amorphous InGaZnO4 of low density (5.24 g/cm³), O atom (neighbours Zn at 1.96 Å (which has 4 O), Zn at 2.08 Å (4 O), Zn at 2.11 Å (4 O), In at 2.14 Å (5 O)), defect-free, quenched sample 4, 1 eV broadening, energy scale calibrated to ZnO's measured peak
functional: r2SCAN with half a core hole
remark: such values missed their lab check; a learned potential made the glass
onset energy of the oxygen K-edge NEXAFS spectrum at the 0.25 Mb level: 531.60 eV
centre of gravity of the oxygen K-edge X-ray absorption spectrum over 528–548 eV: 538.43 eV
O K-edge XANES peak energy (peak 1 of 2): 536.1 eV
O K-edge absorption peak energy (2nd of 2 peaks): 543.9 eV